DFT results

- monoclinic ordered W₀.₅Mo₀.₅SeTe [C2/m]: rev-vdW-DF2 volume per atom 22.9 Å3/atom
- NpN [Fm-3m], neutral N vacancy, 32-atom cell: HSEsol total spin moment per cell 53.74 Bohr magnetons, maximum local spin moment 2.861 Bohr magnetons
- Ba2AuN [R3m], (11-20) surface, 7.9 Å film: PBEsol+D3(BJ) (remark: doubtful: it includes the strain energy of another functional's geometry) surface energy 0.80 J m⁻²
- β-HfMo₂O₈ [C2/c], Zr substituting for Hf, 1 in 4: r²SCAN (remark: doubtful) substitution energy E_sub 0.13 eV
- Cd4HgTe5 [Cm], (010) surface, 4.6 Å film: PET-OMat-S (machine-learned potential) surface energy 0.14 J m⁻²
- rocksalt TaC [Fm3̄m], Ag substituting for Ta, 1 in 27: r²SCAN substitution energy E_sub 5.55 eV
- monoclinic Ba₂CaYTe₄ [P2/m], neutral Te vacancy (next to 3 Ba, 2 Ca and 1 Y), 32-atom cell, from the pure elements: MACE-MPA-0 (machine-learned potential) defect formation enthalpy ΔHf 4.05 eV
- tetragonal Ta₃Mo₂ [I4/mmm], Pb substituting for Mo, 1 in 10: LDA DOS within ~0.4 eV of EF 0.714 states/eV per atom